Computed values

Within scalar-relativistic CCSD(T), the isolated neutral Mn–Sr diatomic system (lowest electronic state found, head-on collision, by centre-of-mass energy) (remark: not checked against measurements; less sure, as one determinant describes the pair poorly) is found to have a r_min at 3 eV of 2.188 Å.